DFT results

Zn4Se3S (space group R3m, #160); r2SCAN meta-GGA; calculated lowest direct bandgap: 1.89 eV
NiCu15 (space group P-6m2); r2SCAN meta-GGA; bulk modulus B: 166 GPa
TiSnO4 (space group P-421m); r2SCAN+U; volume: 11.3 Å³ per atom
Hf2B3(010) slab (space group Cmcm, #63); r2SCAN meta-GGA; energy of hydrogen adsorption with the regularized-restored SCAN (r²SCAN) functional: -1.08 eV; energy of chlorine adsorption with the regularized-restored SCAN (r²SCAN) functional: -3.03 eV; E_ads(H) − E_ads(Cl) (r2SCAN): 1.95 eV